| Formula | Method | Remark | Mean Born charge (Hf) [e] | Mean Born charge (Nb) [e] | Mean Born charge (O) [e] | Mean Born charge (Ta) [e] | Mean Born charge (Ti) [e] |
|---|---|---|---|---|---|---|---|
| amorphous Ti30Nb26Ta24Hf20 oxide | r2SCAN+rVV10 | a learned potential made the glass | 5.48 | 6.15 | -2.54 | 6.36 | 4.99 |